Simulation summary

Formula, Space group, Case, Theory, Remark, Result
Cd1 Pd3, "Pm3̄m, cubic", -, r²SCAN, -, mass per unit volume 11.24 g/cm^3; mean NN distance 2.825 Å; unit-cell edge length a 3.996 Å; average distance from the Cd site to its 12 nearest neighbors 2.825 Å
Mg2 O3 Pd1, "Immm, orthorhombic", +6.75% shear deformation between [100] and [010], r²SCAN, -, mean NN distance 2.089 Å; minimum first-shell coordination distance d_min of O 2.058 Å; distance from O to its farthest first-shell neighbor 2.281 Å
Co7 Sn1, "Fm3̄m, cubic", [110] axis strained uniaxially by +2.4%, LAK, doubtful, energy difference ΔE with respect to the unstrained lattice 0.991 meV/atom; uniaxial stress σ (positive in tension) 0.474 GPa
C₁₀H₂₄Cu₂N₄O₈, "P1̄, triclinic", at 2 GPa, LDA+U, not the ground state, maximum local spin moment 0.604 μ_B
Ge1 Se1 Te1, "Immm, orthorhombic", at 4.5 GPa, LDA, -, atomic volume 25.5 Å³ per atom
F2 Fe1 S6, "P1̄, triclinic", (010)-layered antiferromagnetic order, LDA, doubtful: it includes the strain energy of another functional's geometry, energy relative to the ferromagnetically initialized state 2.15 meV per Fe atom
Heusler TiNi₂Al, -, -, LDA, -, N(E) within ~0.2 eV of EF 0.857 states/eV per atom; mean carrier speed at the Fermi energy 2.910 10⁵ m/s
Ti2Ir3Ru3, P-3m1, -, r²SCAN, -, mass per unit volume 14.23 g/cm^3; mean NN distance 2.618 Å; unit-cell edge length a 5.468 Å; c-axis lattice parameter 8.795 Å; average distance from the Ti site to its 12 nearest neighbors 2.723 Å
Cd5 Hg3 S8, "P3m1, trigonal", (112̄0) in-plane biaxial strain of -0.8%, r²SCAN, -, atomic volume 25.6 Å³ per atom
Fe3 Mn1 Ni3, "R3m, rhombohedral", -, r²SCAN, -, N(E) within ~0.2 eV of EF 0.889 states/eV per atom; degree of spin polarisation around EF -64.53 %; maximum local spin moment 3.374 μ_B
Al4 Ga1 N5, "I4̄, tetragonal", -, r²SCAN, -, incompressibility 209 GPa
Nb2Ir2In, P4/mbm, -, MACE-MPA-0 (machine-learned potential), -, arithmetic mean of the Voigt and Reuss shear moduli 51.56 GPa; VRH Young's modulus 140.3 GPa; C11 201.2 GPa; C12 165.0 GPa; C13 122.6 GPa; C33 288.9 GPa
vacancy-ordered double perovskite cesium hexachlorostannate, -, -, AM05, -, arithmetic mean of the Voigt and Reuss shear moduli 4.87 GPa; VRH Young's modulus 12.30 GPa; C11 13.92 GPa; C12 5.93 GPa; C44 5.57 GPa
Cl1 Cu1 La1 O7 Sb2, "P4/mmm, tetragonal", -, SevenNet-l3i5 (machine-learned potential), -, incompressibility 129 GPa
Ba2 Bi1 O1 P1 Zn2, "Cm, monoclinic", -, r²SCAN, -, me* 0.26 m_e
carbon dioxide, "C2/c, monoclinic", -, DD-r²SCANH, -, computed minimum vertical band gap 12.02 eV
Cu1 Hf1 Pd1, "I4mm, tetragonal", -, SevenNet-l3i5 (machine-learned potential), -, arithmetic mean of the Voigt and Reuss shear moduli 37.79 GPa; VRH Young's modulus 104.8 GPa; C11 169.4 GPa; C12 148.6 GPa; C13 124.1 GPa; C33 266.9 GPa
Al1 Ir1 Li1 Ta1, "F4̄3m, cubic", -, optB86b-vdW, -, directionally averaged hole effective mass (harmonic mean) 0.279 m_e; arithmetic mean of the Voigt and Reuss shear moduli 101.5 GPa; VRH Young's modulus 257.3 GPa; C11 267.9 GPa; C12 143.2 GPa
PtZr3S6Se2, R-3m, -, GGA-PBEsol, -, atomic volume 22.2 Å³ per atom
Ag3 Al2 Pd1 Zr2, "P3m1, trigonal", -, r²SCAN, -, atomic volume 18.2 Å³ per atom
Pb1 Sr1 Te2, "P4/mmm, tetragonal", -, HSE, -, computed bandgap energy 1.52 eV
Zr2Sn2S7Se, P3m1, -, r²SCAN+D3(BJ), -, mass per unit volume 4.303 g/cm^3; mean NN distance 2.580 Å; unit-cell edge length a 3.686 Å; c-axis lattice parameter 23.73 Å; average distance from the Zr site to its 6 nearest neighbors 2.566 Å
triuranium octoxide, "Cmmm, orthorhombic", relaxed from C222, optB86b-vdW+U, -, maximum local spin moment 1.061 μ_B
Ge3 Np1, "P4/mmm, tetragonal", -, GGA-PBEsol, -, total magnetic moment per atom 0.00 μB/atom